Calculated properties

According to binary-encounter-Bethe (BEB) theory on G0W0 levels//ωB97X-D3(BJ), gaseous SOF4 (name: thionyl tetrafluoride) (remark: not checked against measurements) has a total EI cross section (15 eV) of 0.0591 Å², a total EI cross section (20 eV) of 0.855 Å², a total EI cross section (30 eV) of 3.29 Å², a total EI cross section (50 eV) of 6.23 Å², a total EI cross section (70 eV) of 7.56 Å² and a total EI cross section (100 eV) of 8.23 Å².

According to binary-encounter-Bethe (BEB) theory on G0W0 levels//ωB97X-D3(BJ), gaseous VOF3 (name: trifluorooxovanadium) (remark: not checked against measurements) has a total EI cross section (15 eV) of 0.0460 Å², a total EI cross section (20 eV) of 1.16 Å², a total EI cross section (30 eV) of 3.54 Å², a total EI cross section (50 eV) of 6.14 Å², a total EI cross section (70 eV) of 7.29 Å² and a total EI cross section (100 eV) of 7.88 Å².

At the binary-encounter-Bethe (BEB) theory on G0W0 levels//ωB97X-D3(BJ) level, gaseous POF (name: fluorooxophosphorus) (remark: not checked against measurements) shows a total EI cross section (15 eV) of 0.286 Å², a total EI cross section (20 eV) of 1.20 Å², a total EI cross section (30 eV) of 2.91 Å², a total EI cross section (50 eV) of 4.59 Å², a total EI cross section (70 eV) of 5.19 Å² and a total EI cross section (100 eV) of 5.35 Å².

According to binary-encounter-Bethe (BEB) theory on G0W0 levels//ωB97X-D3(BJ), gaseous GeF4(OH2) (name: aquatetrafluorogermanium) (remark: not checked against measurements) has a total EI cross section (15 eV) of 0.0236 Å², a total EI cross section (20 eV) of 1.30 Å², a total EI cross section (30 eV) of 4.27 Å², a total EI cross section (50 eV) of 7.52 Å², a total EI cross section (70 eV) of 8.89 Å² and a total EI cross section (100 eV) of 9.50 Å².

According to binary-encounter-Bethe (BEB) theory on G0W0 levels//ωB97X-D3(BJ), gaseous H2SO4 (name: sulfuric acid) (remark: not checked against measurements) has a total EI cross section (15 eV) of 0.357 Å², a total EI cross section (20 eV) of 1.83 Å², a total EI cross section (30 eV) of 4.63 Å², a total EI cross section (50 eV) of 7.60 Å², a total EI cross section (70 eV) of 8.72 Å² and a total EI cross section (100 eV) of 9.07 Å².

At the binary-encounter-Bethe (BEB) theory on G0W0 levels//ωB97X-D3(BJ) level, gaseous c-C4F8 (name: octafluorocyclobutane) (remark: not checked against measurements) shows a total EI cross section (15 eV) of 0.160 Å², a total EI cross section (20 eV) of 1.47 Å², a total EI cross section (30 eV) of 5.78 Å², a total EI cross section (50 eV) of 11.1 Å², a total EI cross section (70 eV) of 13.5 Å² and a total EI cross section (100 eV) of 14.7 Å².

At the binary-encounter-Bethe (BEB) theory on G0W0 levels//ωB97X-D3(BJ) level, gaseous BOCl (name: chlorooxoboron) (remark: not checked against measurements) shows a total EI cross section (15 eV) of 0.258 Å², a total EI cross section (20 eV) of 1.56 Å², a total EI cross section (30 eV) of 3.56 Å², a total EI cross section (50 eV) of 5.41 Å², a total EI cross section (70 eV) of 5.92 Å² and a total EI cross section (100 eV) of 5.90 Å².

According to binary-encounter-Bethe (BEB) theory on G0W0 levels//ωB97X-D3(BJ), gaseous TeOF3 (name: trifluorooxotellurium) (remark: not checked against measurements) has a total EI cross section (15 eV) of 0.175 Å², a total EI cross section (20 eV) of 1.55 Å², a total EI cross section (30 eV) of 4.24 Å², a total EI cross section (50 eV) of 7.10 Å², a total EI cross section (70 eV) of 8.23 Å² and a total EI cross section (100 eV) of 8.67 Å².

At the binary-encounter-Bethe (BEB) theory on G0W0 levels//ωB97X-D3(BJ) level, gaseous SnF4(NH3) (name: amminetetrafluorotin) (remark: not checked against measurements) shows a total EI cross section (15 eV) of 0.124 Å², a total EI cross section (20 eV) of 1.82 Å², a total EI cross section (30 eV) of 5.18 Å², a total EI cross section (50 eV) of 8.72 Å², a total EI cross section (70 eV) of 10.1 Å² and a total EI cross section (100 eV) of 10.6 Å².